Computed values

crystal	system	functional	remark	ΔE_mix vs. isostructural 2D GeSe and 2D GeS [meV per atom]
Ge4SeS3	sheet	LDA+SOC	doubtful: it includes the strain energy of another functional's geometry	5.895
ordered GeSe₀.₅S₀.₅	two-dimensional crystal	DFT-r2SCAN	doubtful: it includes the strain energy of another functional's geometry	7.442